First-principles data

PBEsol run on tetragonal SrAgSF (space group No. 129), [001] axis strained uniaxially by -3.6% finished: calculated band gap = 1.23 eV
PBEsol run on orthorhombic Sc2HfO5 (space group No. 36), [100] axis strained uniaxially by -1.2% finished: volume = 13.2 A^3/atom
PBE run on tetragonal CeTi2Ga2Sb (space group No. 99), at 2 GPa finished: net magnetic moment μ = 0.14 μ_B/atom
rev-vdW-DF2 run on CuFeOS (space group P4/nmm) finished: ΔH_f = -0.51 eV/atom